r²SCAN gives hexagonal AlCuHo (P-62m, #189) a ⟨q_Bader⟩(Ho) of 1.45 e, a ⟨q_Bader⟩(Cu) of -1.80 e and a ⟨q_Bader⟩(Al) of 0.35 e. r2SCAN+U+rVV10 gives tetragonal VFr2Cl6 (I4/mmm, #139) a ⟨q_Bader⟩(Fr) of 0.89 e, a ⟨q_Bader⟩(V) of 1.95 e and a ⟨q_Bader⟩(Cl) of -0.62 e.